We ran PBE0-D3(BJ)//ωB97X-D3(BJ) on the exchange reaction HfI4(g) + Al(N(CH3)2)3(g) → Hf(N(CH3)2)I3(g) + Al(N(CH3)2)2I(g) (remark: not checked against measurements) and found that its reaction enthalpy at 298 K is -29.7 kJ/mol.

We ran PW6B95-D3(BJ)//ωB97X-D3(BJ) on the gas-phase ligand exchange Sc(Me-amd)Cp2 + SiH2Cl2 → ScCp2Cl + SiH2ClN(C(CH3)(NCH3))(CH3) (Me-amd: N,N'-dimethylacetamidinate) (remark: not checked against measurements) and found that its reaction enthalpy at 298 K is -9.5 kJ/mol.

When GaF3 + Si2Cl6 → Ga(SiCl3)F2 + SiCl3F (silylation, gas phase) is calculated with ωB97M-V//ωB97X-D3(BJ) (remark: not checked against measurements), the reaction enthalpy at 298 K is -100.7 kJ/mol, the Gibbs energy of reaction at 100 °C and 1 bar is -107.9 kJ/mol, the Gibbs energy of reaction at 200 °C and 1 bar is -109.9 kJ/mol, the Gibbs energy of reaction at 300 °C and 1 bar is -112.1 kJ/mol and the Gibbs energy of reaction at 400 °C and 1 bar is -114.2 kJ/mol.

We ran PW6B95-D3(BJ)//ωB97X-D3(BJ) on the gas-phase abstraction Ru(C2H5)Cp(CO)2 + Cl → Ru(CH3CH)Cp(CO)2 + HCl (remark: the same calculation in ωB97M-V missed its lab check on transition metals' reaction enthalpies) and found that its reaction enthalpy at 298 K is -29.4 kJ/mol.

When the gas-phase reaction Ga(C2H5)I2 + HI → GaI3 + C2H6 is calculated with CCSD(T)//ωB97X-D3(BJ), the reaction enthalpy at 298 K is -117.8 kJ/mol.

When the gas-phase protolysis Pt(CH3)(cod)Cl + HCl → Pt(cod)Cl2 + CH4 (cod: 1,5-cyclooctadiene) is calculated with r2SCAN-D4//ωB97X-D3(BJ) (remark: the same calculation in ωB97M-V missed its lab check on transition metals' reaction enthalpies), the reaction enthalpy at 298 K is -93.7 kJ/mol.

When the gas-phase silylation Ir(EtCp)(CO)2 + SiH4 → Ir(SiH3)(CO)2 + EtCpH (EtCpH: 1-ethylcyclopentadiene) is calculated with r2SCAN-D4//ωB97X-D3(BJ) (remark: not checked against measurements), the reaction enthalpy at 298 K is 137.8 kJ/mol.

We ran PW6B95-D3(BJ)//ωB97X-D3(BJ) on the ligand redistribution RuH2F3(g) + SiH4(g) → RuH3F2(g) + SiH3F(g) (remark: not checked against measurements; a species has a lower, rearranged form; a species is a high-lying doublet, not what would really form) and found that its reaction enthalpy at 298 K is -249.5 kJ/mol.

When the gas-phase reaction InF2I + HI → InFI2 + HF is calculated with PW6B95-D3(BJ)//ωB97X-D3(BJ), the reaction enthalpy at 298 K is -88.2 kJ/mol.

We ran PW6B95-D3(BJ)//ωB97X-D3(BJ) on the gas-phase reaction MoH2Cp2 + Si(OH)3(Si(OH)3) → MoH(Si(OH)3)Cp2 + SiH(OH)3 (second reactant: a molecular model of an oxygen vacancy, which is an Si-Si bond; surface modeled: silica) (remark: not checked against measurements) and found that its reaction enthalpy at 298 K is -60.0 kJ/mol.

We ran PBE0-D3(BJ)//ωB97X-D3(BJ) on the gas-phase reaction Al(C2H5)2(OH) + H2O → Al(C2H5)(OH)2 + C2H6 and found that its reaction enthalpy at 298 K is -143.7 kJ/mol.

When the gas-phase protolysis Pt(CH2CHCH2)2 + HBr → Pt(CH2CHCH2)Br + CH3CHCH2 is calculated with ωB97M-V//ωB97X-D3(BJ) (remark: this method missed its lab check on transition metals' reaction enthalpies), the reaction enthalpy at 298 K is -37.7 kJ/mol, the Gibbs energy of reaction at 100 °C and 1 bar is -57.3 kJ/mol, the Gibbs energy of reaction at 200 °C and 1 bar is -61.8 kJ/mol, the Gibbs energy of reaction at 300 °C and 1 bar is -66.0 kJ/mol and the Gibbs energy of reaction at 400 °C and 1 bar is -70.0 kJ/mol.